Q: What does r2SCAN give for an O atom (neighbours Zn at 1.95 Å (which has 4 O), Zn at 1.95 Å (4 O), Zn at 2.03 Å (5 O), Zn at 2.29 Å (4 O); 3.33 Å from the defect) at an O vacancy holding one H (charge +1; as H on metal; the missing O was bonded to 1 In and 3 Zn; nearest metals Zn at 2.1 Å, Zn at 2.2 Å, Zn at 2.4 Å, In at 2.4 Å and Zn at 3.1 Å) in amorphous ternary oxide containing indium and zinc in a mole ratio of 1 to 5 (remark: such values missed their lab check; a learned potential made the glass)?
A: The ¹⁷O NMR quadrupolar coupling parameter C_Q is -3.52 MHz and the EFG asymmetry parameter η is 0.70.

Q: What does r2SCAN give for a Si dangling bond back-bonded to three C atoms near the interface of SiO2 on the polar (0001) and (000-1) faces of 4H-SiC (0.8 Å into the 4H-SiC from interface 1, the Si face, (0001), of 4H-SiC against SiO2, total charge +1, reaction: Si-H → H in one of that atom's back bonds) (remark: one path at one site in one model; an end point may not be fully relaxed; the path dips below its start; only H's modes are counted; the same calculation in HSE06 missed its lab check)?
A: The ZPE correction to the forward barrier (H) is -0.084 eV, the ZPE correction to the forward barrier (D) is -0.060 eV, the ΔZPE of the reverse barrier with hydrogen is -0.090 eV, the ΔZPE‡_rev (D) is -0.064 eV, the ΔZPE of reaction for H is 0.006 eV and the ΔZPE of reaction for D is 0.004 eV.

Q: What does LAK on r²SCAN geometries give for an O atom (bonded to 3 Ga; 3.58 Å from the defect) at interstitial H (charge -1; as H on metal; nearest metals Ga at 1.6 Å, Ga at 2.0 Å, Ga at 3.1 Å, Ga at 3.6 Å and Ga at 3.6 Å) in amorphous-phase Ga2O3 (remark: such values missed their lab check; a learned potential made the glass; usually not the lowest form at this charge)?
A: The ¹⁷O NMR quadrupolar coupling parameter C_Q is 4.52 MHz.

Task: estimate the PBEsol result for Ni_Sc at the Σ5 (310)[001] STGB in L1₂ Al3Sc (areal solute density 1/1.06 nm⁻²) (remark: not checked against measurements).
Answer: solute-induced change in the work of separation per solute atom in the Rice-Wang model, solute staying where cleavage leaves it (negative = embrittling) 0.85 eV

Task: estimate the optB88-vdW//rev-vdW-DF2 result for the reaction Ir(EtCp)(cod)* + O* → Ir(cyclo[CCH2CH2CHCHCH2CH2CH])(EtCp)* + OH* on Ir(111) precovered with 5.0 O per nm² (1.61 nm² cell, cod: 1,5-cyclooctadiene) (remark: the same calculation in rev-vdW-DF2 missed its lab check on clean surfaces' barriers; a lower path, on which other bonds change too, may exist; only an estimate, as no saddle converged).
Answer: barrier height from the separately adsorbed reactants 0.99 eV

Task: estimate the r²SCAN+rVV10 result for a free-standing (110) film of 2 cation layers cut from tetragonal (P42/nmc) Hf0.5Zr0.5O2 (indexed on a 3.6 × 3.6 × 5.2 Å cell, Hf and Zr in alternate planes, in-plane lattice relaxed, with areas as cut, bare) (remark: not checked against measurements; the film left that phase as it relaxed, and what it became depends on the search).
Answer: mean bond distance from surface O to its 2 nearest-neighbor cations 1.96 Å, avg. Bader charge of surface O (CN = 2) -1.22 e, mean bond distance from surface O to its 4 nearest-neighbor cations 2.22 Å and avg. Bader charge of surface O (CN = 4) -1.38 e

Task: estimate the HSE06 ΔSCF result for an N atom (bonded to 1 Al at 1.90 Å and 3 Ga at 1.94 to 1.98 Å; 3.2 Å from the defect's centre; 6.0 Å into the Al0.25Ga0.75N from the interface at the Ga face (0001) of GaN) at an N vacancy (charge +1; 6.1 Å into the Al0.25Ga0.75N from the interface at the Ga face (0001) of GaN) in a stack of pseudomorphic Al0.25Ga0.75N layer on a GaN(0001) substrate (remark: atoms' shifts narrowly missed their lab check; one small model of the interface; the alloy is an ordered stand-in; includes this model's interface dipole).
Answer: ΔBE(N 1s) vs. the interior average of defect-free GaN 0.31 eV

Q: What does r²SCAN ΔSCF on r²SCAN+rVV10 geometries give for an Al atom (in CH3AlClO3; bonded to O and Cl, and to 3 O of the surface) of the adsorbed product of the step O-AlMeCl* + O3 → O-AlCl(OOOMe)* (earlier: AlMe2Cl monomer binds at O-H and loses Me as CH4) on hydroxylated (0001) surface of α-Al2O3 with a bridging OH density of 15.3 nm⁻² (θ = 0.73 nm⁻²) (remark: its lab check passed, but had no case like this; the product may have lower forms)?
A: The E_B(Al 2p3/2) − E_B(substrate Al 2p3/2) is 0.92 eV, the initial-state component of the Al 2p3/2 binding energy shift with respect to the substrate line is 0.72 eV and the final-state (screening) contribution to the Al 2p3/2 binding energy shift from the substrate line is 0.20 eV.

Q: What does rev-vdW-DF2 give for the band of the O-H stretch of weakly hydrogen-bonded OH bonded to Si (2 modes per cell) at the reacting site before the step O-HfCl3* + N2H4 → O-HfCl2(NHNH2)* + HCl (earlier: HfCl4 binds at O-H and loses Cl as HCl) on hydroxylated α-cristobalite SiO2(101) (single silanols, 4.9 OH/nm²) (in-plane cell area of 1.6 nm²) (remark: such values missed their lab check in r2SCAN+rVV10)?
A: The mean harmonic wavenumber weighted by IR intensity is 3644 cm^-1.

Q: What does G0W0@ωB97X-D3(BJ)//ωB97X-D3(BJ) give for gaseous TiCl3(dmae) (name: trichloro(2-dimethylaminoethoxo)titanium) (remark: not checked against measurements)?
A: The negative of the energy of occupied level 25 relative to vacuum, counted from the highest, degenerate levels grouped is 29.6 eV and the negative of the energy of occupied level 26 relative to vacuum, counted from the highest, degenerate levels grouped is 31.0 eV.

Task: estimate the RPBE result for S substituting for Si at the coincidence interface of C54 TiSi2(001) with N-terminated wurtzite AlN(000-1) (one solute atom per 0.79 nm², matched at 4:9 surface cells, rotated by 0.1°, AlN strained by 2.5% and 1.9%, with a the shortest axis and c the longest) (remark: the same calculation in r2SCAN missed its lab check; an idealized interface, with no sites tried inside the AlN; may depend strongly on the coverage; the conductor would break within itself first; the fracture surfaces are metastable).
Answer: Rice-Wang change in work of separation per solute atom, solute on the TiSi2 fracture surface (negative if embrittling) -1.69 eV

Task: estimate the rev-vdW-DF2 result for the band of the N-C stretch of CH3 bonded to N (one mode per cell) at the reacting site after the step NMe2* → NMe* + CH3* (earlier: NMe2 is adsorbed alone) on pristine Ru(0001) slab (in-plane cell area of 1.0 nm²) (remark: such values missed their lab check in r2SCAN+rVV10; the product may have lower forms).
Answer: harmonic vibrational frequency 1049 cm^-1

Q: What does harmonic transition-state theory on optB88-vdW//rev-vdW-DF2 give for the reaction Hf(NH3)CpCl3* → Hf(HCl)(NH2)CpCl2* on Hf/N-terminated HfN(100) (remark: the same calculation in rev-vdW-DF2 missed its lab check on barriers; an adsorbate's ring lies on the surface, and has nearly left its metal; the barrier may be far too high, as the path may not begin at the reactant's lowest pose; a reactant or product has no intact minimum; further bonds break past the saddle)?
A: The lg(k_fwd/s⁻¹) at 200 °C is -11.2, the lg(k_fwd/s⁻¹) at 300 °C is -7.2 and the lg(k_fwd/s⁻¹) at 400 °C is -4.5.

Q: What does PBEsol give for diffusion of Zr-site Pd via Zr vacancies in rocksalt ZrN [No. 225] (path: the lowest for long-range travel) (remark: a rival form or path lies close; not checked against measurements)?
A: The lowest eigenvalue of the saddle-point elastic dipole tensor relative to the orientation-averaged ground state (positive for lattice expansion) is -3.3 eV, the middle eigenvalue of ΔP = P_saddle − ⟨P_ground state⟩, with ⟨ ⟩ the average over orientations (positive for lattice expansion) is 6.3 eV and the highest principal value of the activation elastic dipole tensor (saddle point minus orientation-averaged ground state, positive for expansion) is 17.4 eV.

Q: What does G0W0@ωB97X-D3(BJ)//ωB97X-D3(BJ) give for gaseous MgI(OH) (name: hydroxoiodomagnesium) (remark: not checked against measurements)?
A: The negative of the energy of occupied level 2 relative to vacuum, counted from the highest, degenerate levels grouped is 11.1 eV, the negative of the energy of occupied level 3 relative to vacuum, counted from the highest, degenerate levels grouped is 11.3 eV, the negative of the energy of occupied level 4 relative to vacuum, counted from the highest, degenerate levels grouped is 16.5 eV, the negative of the energy of occupied level 5 relative to vacuum, counted from the highest, degenerate levels grouped is 20.6 eV and the negative of the energy of occupied level 6 relative to vacuum, counted from the highest, degenerate levels grouped is 29.6 eV.

Task: estimate the ωB97M-V/C-PCM//B3LYP-D4 result for Si(OSiH3)(CH3)2–OSiH3 + H2PO4⁻(aq) (Si–O cleavage, low-k SiCOH cluster model) (microsolvated by 3 extra waters, 1 mol/L etchant, associative route) (remark: this method missed its lab check).
Answer: ΔG‡(25 °C, largest rise from reactants or any earlier minimum) 77.9 kJ/mol and per-bond log10 TST rate (rate in s⁻¹) for 1 M etchant at T = 25 °C -0.9